First-principles data

At the r²SCAN level, Zr on La's site next to interstitial H in hexagonal La2O3 (space group P-3m1) (charge +2, on the O site with 4 La at 2.37 to 2.45 Å) shows an average net Bader charge of 2 lanthanum atoms at a distance of 3.2 Å from the defect centre of 2.10 e, a Bader charge of one O atom 3.3 Å from the defect center (lower value of the 2 types at that distance) of -1.41 e, a Bader charge of one O atom 3.3 Å from the defect center (higher value of the 2 types at that distance) of -1.35 e, a q$_{Bader}$(La) for one atom 3.5 Å from the defect center of 2.09 e, a q$_{Bader}$(O) for one atom 3.5 Å from the defect center of -1.37 e and a q$_{Bader}$(La) for one atom 3.8 Å from the defect center of 2.11 e.